Calculated properties

## MgCdTi2O6 (R3)
PBE results
orientationally averaged effective hole mass (harmonic average): 1.520 mₑ

## Ge3HfO8 (C2/m)
PBE results
orientationally averaged effective hole mass (harmonic average): 1.574 mₑ

## Sc3AlN4 (R-3m)
r2SCAN results
orientationally averaged effective hole mass (harmonic average): 0.419 mₑ
Voigt–Reuss–Hill shear modulus: 158.7 GPa
polycrystalline Young's modulus (Hill): 385.1 GPa
C11: 449.9 GPa
C12: 126.0 GPa

## Hf2ZrTiO8 (C222), +1.5% biaxial strain in the (001) plane
PBE results
remark: doubtful
orientationally averaged effective hole mass (harmonic average): 2.358 mₑ

## GaB2As3 (Imm2)
PW91 results
orientationally averaged effective hole mass (harmonic average): 0.200 mₑ

## fluorite MgF2
revPBE results
orientationally averaged effective hole mass (harmonic average): 2.158 mₑ

## InAl5N6 (Cm)
mBJ results
remark: doubtful
orientationally averaged effective hole mass (harmonic average): 1.429 mₑ

## In5GaP6 (P3m1), -1.5% uniaxial strain along [0001]
PBEsol results
orientationally averaged effective hole mass (harmonic average): 0.150 mₑ
ΔE vs. the undeformed cell: 1.998 meV/atom
uniaxial tensile stress (negative in compression): -1.709 GPa

## Zr2S3Se (P3m1)
PBE results
orientationally averaged effective hole mass (harmonic average): 0.299 mₑ

## PbTeO3 (P21/m)
r2SCAN results
orientationally averaged effective hole mass (harmonic average): 1.938 mₑ

## cubic double perovskite Sr2GaSbO6, +2% biaxial strain in the (110) plane
PBEsol results
remark: doubtful
orientationally averaged effective hole mass (harmonic average): 0.980 mₑ

## SnSiO4 (R-3m)
r²SCAN+rVV10 results
remark: doubtful
orientationally averaged effective hole mass (harmonic average): 3.701 mₑ

## LiGaMo2O8 (P-1), -3.6% biaxial strain in the (010) plane
r2SCAN results
remark: doubtful: two programs disagree under PBEsol
orientationally averaged effective hole mass (harmonic average): 5.154 mₑ

## Na2CdSe2 (Ibam), on the lattice of Na2ZnSe2
LDA results
orientationally averaged effective hole mass (harmonic average): 0.385 mₑ

## ZnSn3O4 (P4mm)
rev-vdW-DF2 results
orientationally averaged effective hole mass (harmonic average): 0.931 mₑ

## Pb4SSe2Te (Pm)
rev-vdW-DF2 results
orientationally averaged effective hole mass (harmonic average): 0.240 mₑ

## TaNbN2 (C2)
PBE results
orientationally averaged effective hole mass (harmonic average): 0.227 mₑ

## AlBN2 (P-6m2)
MS2 results
remark: doubtful
orientationally averaged effective hole mass (harmonic average): 1.908 mₑ

## cubic perovskite CsMgF3, +3% uniaxial strain along [111]
WC results
orientationally averaged effective hole mass (harmonic average): 1.260 mₑ

## ZrGeO4 (Pmmm)
PBE results
orientationally averaged effective hole mass (harmonic average): 2.131 mₑ
Voigt–Reuss–Hill shear modulus: 93.18 GPa
polycrystalline Young's modulus (Hill): 239.9 GPa
Poisson's ratio (Hill): 0.287
polycrystalline P-wave velocity: 7.583 km/s

## Ge3SiO8 (C2/m), -2.4% uniaxial strain along [001], other dimensions held
rev-vdW-DF2 results
orientationally averaged effective hole mass (harmonic average): 1.329 mₑ

## Pb2LaNbO6 (Fm-3m)
SCAN results
orientationally averaged effective hole mass (harmonic average): 0.553 mₑ

## CaBaHf2O6 (Amm2)
PBEsol results
remark: doubtful
orientationally averaged effective hole mass (harmonic average): 1.945 mₑ

## Hf3ZrO8 (P-42m), +1% biaxial strain in the (001) plane
PBEsol results
remark: doubtful
orientationally averaged effective hole mass (harmonic average): 1.524 mₑ